Computed values

Compound & Space group & Method & Remark & Result \\
\hline
monoclinic AlGaO$_{3}$ & No. 12 & HSE06 & - & BTE-calculated a-axis lattice thermal conductivity κ$_{L}$ at T = 300 K at the HSE06 level 18.98 W m⁻¹ K⁻¹; lattice thermal conductivity along the b axis at 300 K from the Boltzmann transport equation with HSE06 35.21 W m⁻¹ K⁻¹; c-axis lattice thermal conductivity at 300 K from the Boltzmann transport equation with HSE06 22.42 W m⁻¹ K⁻¹; Λ$_{50}$ at 300 K (phonon BTE, HSE06) 70.3 nm; mean lattice contribution to the thermal conductivity at 300 K with all elements monoisotopic (Boltzmann equation, HSE06) 25.98 W m⁻¹ K⁻¹; proportion of heat-carrying phonon scattering due to 4-phonon interactions at 300 K (Peierls-Boltzmann equation, HSE06 hybrid functional) 3.2 % \\
ClCrGaO$_{4}$V & No. 2 & HSE06 & without scattering by spins & BTE-calculated a-axis lattice thermal conductivity κ$_{L}$ at T = 300 K at the HSE06 level 36.76 W m⁻¹ K⁻¹; lattice thermal conductivity along the b axis at 300 K from the Boltzmann transport equation with HSE06 11.43 W m⁻¹ K⁻¹; c-axis lattice thermal conductivity at 300 K from the Boltzmann transport equation with HSE06 7.79 W m⁻¹ K⁻¹; mean lattice contribution to the thermal conductivity at 300 K with all elements monoisotopic (Boltzmann equation, HSE06) 18.59 W m⁻¹ K⁻¹; HSE06 BTE lattice thermal conductivity κ$_{L}$ in the best-conducting direction at 300 K 36.76 W m⁻¹ K⁻¹ \\
trigonal FOY & - & HSE06 & - & BTE-calculated a-axis lattice thermal conductivity κ$_{L}$ at T = 300 K at the HSE06 level 7.04 W m⁻¹ K⁻¹; lattice thermal conductivity along the b axis at 300 K from the Boltzmann transport equation with HSE06 7.04 W m⁻¹ K⁻¹; c-axis lattice thermal conductivity at 300 K from the Boltzmann transport equation with HSE06 4.61 W m⁻¹ K⁻¹; Λ$_{50}$ at 300 K (phonon BTE, HSE06) 16.7 nm; mean lattice contribution to the thermal conductivity at 300 K with all elements monoisotopic (Boltzmann equation, HSE06) 6.23 W m⁻¹ K⁻¹; proportion of heat-carrying phonon scattering due to 4-phonon interactions at 300 K (Peierls-Boltzmann equation, HSE06 hybrid functional) 7.0 % \\
BaGe2O5 & Cmce & HSE06 & - & BTE-calculated a-axis lattice thermal conductivity κ$_{L}$ at T = 300 K at the HSE06 level 5.73 W m⁻¹ K⁻¹; lattice thermal conductivity along the b axis at 300 K from the Boltzmann transport equation with HSE06 4.55 W m⁻¹ K⁻¹; c-axis lattice thermal conductivity at 300 K from the Boltzmann transport equation with HSE06 2.05 W m⁻¹ K⁻¹; Λ$_{50}$ at 300 K (phonon BTE, HSE06) 35.5 nm; mean lattice contribution to the thermal conductivity at 300 K with all elements monoisotopic (Boltzmann equation, HSE06) 4.14 W m⁻¹ K⁻¹; proportion of heat-carrying phonon scattering due to 4-phonon interactions at 300 K (Peierls-Boltzmann equation, HSE06 hybrid functional) 6.6 % \\
tetragonal O$_{4}$PrV & No. 141 & HSE06 & - & BTE-calculated a-axis lattice thermal conductivity κ$_{L}$ at T = 300 K at the HSE06 level 7.88 W m⁻¹ K⁻¹; lattice thermal conductivity along the b axis at 300 K from the Boltzmann transport equation with HSE06 7.88 W m⁻¹ K⁻¹; c-axis lattice thermal conductivity at 300 K from the Boltzmann transport equation with HSE06 10.51 W m⁻¹ K⁻¹; Λ$_{50}$ at 300 K (phonon BTE, HSE06) 42.6 nm; mean lattice contribution to the thermal conductivity at 300 K with all elements monoisotopic (Boltzmann equation, HSE06) 8.76 W m⁻¹ K⁻¹; proportion of heat-carrying phonon scattering due to 4-phonon interactions at 300 K (Peierls-Boltzmann equation, HSE06 hybrid functional) 7.3 % \\
Ga$_{3}$KP$_{4}$Zn & No. 156 & HSE06 & k-mesh untested & BTE-calculated a-axis lattice thermal conductivity κ$_{L}$ at T = 300 K at the HSE06 level 9.72 W m⁻¹ K⁻¹; lattice thermal conductivity along the b axis at 300 K from the Boltzmann transport equation with HSE06 9.72 W m⁻¹ K⁻¹; c-axis lattice thermal conductivity at 300 K from the Boltzmann transport equation with HSE06 1.43 W m⁻¹ K⁻¹; mean lattice contribution to the thermal conductivity at 300 K with all elements monoisotopic (Boltzmann equation, HSE06) 7.20 W m⁻¹ K⁻¹; HSE06 BTE lattice thermal conductivity κ$_{L}$ in the best-conducting direction at 300 K 9.72 W m⁻¹ K⁻¹ \\
CrFeO$_{3}$ & No. 155 & HSE06 & without scattering by spins & BTE-calculated a-axis lattice thermal conductivity κ$_{L}$ at T = 300 K at the HSE06 level 17.45 W m⁻¹ K⁻¹; lattice thermal conductivity along the b axis at 300 K from the Boltzmann transport equation with HSE06 17.45 W m⁻¹ K⁻¹; c-axis lattice thermal conductivity at 300 K from the Boltzmann transport equation with HSE06 18.19 W m⁻¹ K⁻¹; mean lattice contribution to the thermal conductivity at 300 K with all elements monoisotopic (Boltzmann equation, HSE06) 17.77 W m⁻¹ K⁻¹; HSE06 BTE lattice thermal conductivity κ$_{L}$ in the best-conducting direction at 300 K 18.19 W m⁻¹ K⁻¹ \\
AlBGeO$_{6}$Sr & No. 14 & HSE06 & - & BTE-calculated a-axis lattice thermal conductivity κ$_{L}$ at T = 300 K at the HSE06 level 3.55 W m⁻¹ K⁻¹; lattice thermal conductivity along the b axis at 300 K from the Boltzmann transport equation with HSE06 4.28 W m⁻¹ K⁻¹; c-axis lattice thermal conductivity at 300 K from the Boltzmann transport equation with HSE06 4.50 W m⁻¹ K⁻¹; Λ$_{50}$ at 300 K (phonon BTE, HSE06) 29.7 nm; mean lattice contribution to the thermal conductivity at 300 K with all elements monoisotopic (Boltzmann equation, HSE06) 4.13 W m⁻¹ K⁻¹; proportion of heat-carrying phonon scattering due to 4-phonon interactions at 300 K (Peierls-Boltzmann equation, HSE06 hybrid functional) 4.4 % \\
BeMg$_{3}$S$_{4}$ & No. 31 & HSE06 & - & BTE-calculated a-axis lattice thermal conductivity κ$_{L}$ at T = 300 K at the HSE06 level 18.43 W m⁻¹ K⁻¹; lattice thermal conductivity along the b axis at 300 K from the Boltzmann transport equation with HSE06 17.38 W m⁻¹ K⁻¹; c-axis lattice thermal conductivity at 300 K from the Boltzmann transport equation with HSE06 19.78 W m⁻¹ K⁻¹; Λ$_{50}$ at 300 K (phonon BTE, HSE06) 99.2 nm; mean lattice contribution to the thermal conductivity at 300 K with all elements monoisotopic (Boltzmann equation, HSE06) 19.21 W m⁻¹ K⁻¹; proportion of heat-carrying phonon scattering due to 4-phonon interactions at 300 K (Peierls-Boltzmann equation, HSE06 hybrid functional) 8.6 % \\
ordered ZnSn$_{0.5}$Si$_{0.5}$N$_{2}$ & No. 31 & HSE06 & - & BTE-calculated a-axis lattice thermal conductivity κ$_{L}$ at T = 300 K at the HSE06 level 41.56 W m⁻¹ K⁻¹; lattice thermal conductivity along the b axis at 300 K from the Boltzmann transport equation with HSE06 34.42 W m⁻¹ K⁻¹; c-axis lattice thermal conductivity at 300 K from the Boltzmann transport equation with HSE06 43.23 W m⁻¹ K⁻¹; Λ$_{50}$ at 300 K (phonon BTE, HSE06) 386.8 nm; mean lattice contribution to the thermal conductivity at 300 K with all elements monoisotopic (Boltzmann equation, HSE06) 43.15 W m⁻¹ K⁻¹; proportion of heat-carrying phonon scattering due to 4-phonon interactions at 300 K (Peierls-Boltzmann equation, HSE06 hybrid functional) 4.0 % \\
Rb3Ca2VMo2O12 & Cc & HSE06 & - & BTE-calculated a-axis lattice thermal conductivity κ$_{L}$ at T = 300 K at the HSE06 level 0.71 W m⁻¹ K⁻¹; lattice thermal conductivity along the b axis at 300 K from the Boltzmann transport equation with HSE06 0.67 W m⁻¹ K⁻¹; c-axis lattice thermal conductivity at 300 K from the Boltzmann transport equation with HSE06 0.83 W m⁻¹ K⁻¹; Λ$_{50}$ at 300 K (phonon BTE, HSE06) 10.0 nm; mean lattice contribution to the thermal conductivity at 300 K with all elements monoisotopic (Boltzmann equation, HSE06) 0.75 W m⁻¹ K⁻¹; proportion of heat-carrying phonon scattering due to 4-phonon interactions at 300 K (Peierls-Boltzmann equation, HSE06 hybrid functional) 22.8 % \\
BaMgO$_{2}$ & No. 152 & HSE06 & - & BTE-calculated a-axis lattice thermal conductivity κ$_{L}$ at T = 300 K at the HSE06 level 3.91 W m⁻¹ K⁻¹; lattice thermal conductivity along the b axis at 300 K from the Boltzmann transport equation with HSE06 3.91 W m⁻¹ K⁻¹; c-axis lattice thermal conductivity at 300 K from the Boltzmann transport equation with HSE06 4.03 W m⁻¹ K⁻¹; Λ$_{50}$ at 300 K (phonon BTE, HSE06) 65.4 nm; mean lattice contribution to the thermal conductivity at 300 K with all elements monoisotopic (Boltzmann equation, HSE06) 3.97 W m⁻¹ K⁻¹; proportion of heat-carrying phonon scattering due to 4-phonon interactions at 300 K (Peierls-Boltzmann equation, HSE06 hybrid functional) 7.1 % \\